rhombohedral Cr3Cu2SbS8 [R-3m, no. 166] by SevenNet-0 (machine-learned potential) -> cell volume per atom 18.2 Å^3/atom
tetragonal InIr4Ca2Ge3 [P-4m2, no. 115], -1.2% uniaxial strain parallel to [001] by r2SCAN+D3(BJ) -> electronic density of states near the Fermi level (within about 0.2 eV) 0.409 states/eV per atom, strain energy 0.728 meV atom⁻¹, σ (uniaxial, tension positive) -1.285 GPa
tetragonal MnMg4Se4Te [I-4, no. 82] by hybrid DFT (HSE06) -> cell volume per atom 27.6 Å^3/atom
InGaS2 [P3m1] by MACE-MPA-0+D3(BJ) (machine-learned potential) -> G_VRH 19.42 GPa, isotropic Young's modulus in the Voigt–Reuss–Hill (VRH) scheme 47.81 GPa, c11 80.33 GPa, c12 26.76 GPa, c13 0.88 GPa, c33 58.70 GPa
tetragonal Pt4CaSrSb4 [P4mm, no. 99], (001) plane strained biaxially by +4.5% by rSCAN (remark: doubtful) -> electronic density of states near the Fermi level (within about 0.2 eV) 0.503 states/eV per atom
rhombohedral As2S2Se [R3m, no. 160], (0001) plane strained biaxially by +0.5% by PBEsol+D3 -> electron band mass 0.18 m₀
tetragonal Os2TaMg [P4/mmm, no. 123] by PBEsol+SOC (remark: without LO-TO splitting) -> top zone-centre optical mode 353 1/cm
NbTi4Mo5 [P4/mmm] by PET-OMat-S (machine-learned potential) -> G_VRH 8.84 GPa, isotropic Young's modulus in the Voigt–Reuss–Hill (VRH) scheme 26.07 GPa, c11 222.1 GPa, c12 143.8 GPa, c13 151.7 GPa, c33 216.9 GPa